Calculated properties

Crystal & Space group & System & Functional & Workfunction [eV] \\
\hline
(111) MnFe2Co surface & I4/mmm & - & r2SCAN & 4.35 \\
(100) ThOs2P2 surface & Pnma & - & r2SCAN & 4.75 \\
Ta4Ni2Rh3Ir7 & P-4m2 & (112) surface, no spin & r2SCAN & 4.62 \\
(201) Mo3Ga3Ge2As surface & C2 & - & r2SCAN+rVV10 & 4.48 \\